First-principles data

Compound; Space group; System; Theory; V/N [Å³ per atom]
SnGe4SSe4; C2/m, no. 12; +1.5% isotropic strain within the (001) plane; rev-vdW-DF2; 24
PdCuAl4; P4/mmm, no. 123; -; GGA-PBE; 17
Ta2NbWC4; P-6m2, no. 187; -; GGA-PBE; 11
BiSb3S2Te4; R3m; +1.2% biaxial strain in the (001) plane; PBE+D3(BJ); 29